elementary step HCOOH* + * → HCOO* + H* on Rh(100)
functional: rev-vdW-DF2
breaking O-H bond distance at the TS: 1.48 angstrom
TS imaginary mode frequency with a frozen slab (absolute value): 773 1/cm
q_Bader(ads) at the TS: -0.37 e
zero-point energy correction to the forward activation energy: -0.21 eV

the reaction H2O* → OH* + H* on Ru(0001) precovered with 1.3 cod per nm², 1.59 nm² cell, cod: 1,5-cyclooctadiene
functional: rev-vdW-DF2
breaking O-H bond distance at the TS: 1.42 angstrom
TS imaginary mode frequency with a frozen slab (absolute value): 1180 1/cm
q_Bader(ads) at the TS: -0.40 e
zero-point energy correction to the forward activation energy: -0.20 eV

CH₃OH* dissociation into CH₃O* + H* on the Ir(111) surface at an acac coverage of 1.9 nm⁻², 1.61 nm² cell, acac: acetylacetonate
functional: rev-vdW-DF2
remark: the barrier may be too high, as the path starts above the reactants' lowest state
breaking O-H bond distance at the TS: 1.41 angstrom
TS imaginary mode frequency with a frozen slab (absolute value): 997 1/cm
q_Bader(ads) at the TS: -0.22 e
zero-point energy correction to the forward activation energy: -0.21 eV

surface step H₂O* + F* → HF* + OH* on the (111) face of platinum
functional: rev-vdW-DF2
remark: the saddle is mainly another motion than the bond's breaking
breaking O-H bond distance at the TS: 1.47 angstrom
H–F distance in the transition state, forming bond: 1.00 angstrom
TS imaginary mode frequency with a frozen slab (absolute value): 84 1/cm
q_Bader(ads) at the TS: -0.45 e
zero-point energy correction to the forward activation energy: -0.02 eV

OH dissociation (OH* → H* + O*) on Ni/Si-terminated NiSi(111) carrying 13.0 preadsorbed O per square nanometre, 1.16 nm² cell
functional: rev-vdW-DF2
remark: the layer has a lower arrangement that the search missed; the surface itself rearranges; the layer rearranges into a lower form than its reference; may include a further rebuilding of the surface
breaking O-H bond distance at the TS: 1.29 angstrom
TS imaginary mode frequency with a frozen slab (absolute value): 1018 1/cm
q_Bader(ads) at the TS: -1.24 e

CH₃CH(CH₃)OH* → CH₃CH(CH₃)O* + H* on Cp-precovered Mo(110) (2.3 Cp/nm²), 1.75 nm² cell
functional: rev-vdW-DF2
breaking O-H bond distance at the TS: 1.19 angstrom
TS imaginary mode frequency with a frozen slab (absolute value): 1168 1/cm
q_Bader(ads) at the TS: -0.37 e
zero-point energy correction to the forward activation energy: -0.17 eV

bond-breaking step that turns adsorbed CH₂OH into adsorbed HCHO plus hydrogen adatom on Al/Ru-terminated RuAl(110)
functional: rev-vdW-DF2
breaking O-H bond distance at the TS: 1.27 angstrom
TS imaginary mode frequency with a frozen slab (absolute value): 1216 1/cm
q_Bader(ads) at the TS: -0.28 e
zero-point energy correction to the forward activation energy: -0.13 eV

the reaction COOH* → CO2* + H* on Hf/N-terminated HfN(100)
functional: rev-vdW-DF2
breaking O-H bond distance at the TS: 1.32 angstrom
TS imaginary mode frequency with a frozen slab (absolute value): 1357 1/cm
q_Bader(ads) at the TS: -1.37 e
zero-point energy correction to the forward activation energy: -0.21 eV

dissociation of adsorbed H₂O into adsorbed OH and adsorbed H on the Si-terminated (011) surface of PtSi (b < a < c setting) precovered with 15.8 Si per nm², 1.58 nm² cell
functional: rev-vdW-DF2
remark: the surface itself rearranges; the search may have missed a lower arrangement of the layer
breaking O-H bond distance at the TS: 1.19 angstrom
TS imaginary mode frequency with a frozen slab (absolute value): 749 1/cm
q_Bader(ads) at the TS: -0.35 e
zero-point energy correction to the forward activation energy: -0.14 eV